{"compound": "TS of the protolysis WHBr4(g) + H2(g) → WH2Br3(g) + HBr(g)", "system": "on the doublet potential energy surface", "method": "ωB97X-V", "W-Br distance (breaking bond) [Å]": 2.77, "W-Br Mayer bond order (breaking bond)": 0.55, "H-H distance (breaking bond) [Å]": 1.12, "H-H Mayer bond order (breaking bond)": 0.24, "W-H distance (forming bond) [Å]": 1.76, "W-H Mayer bond order (forming bond)": 0.64}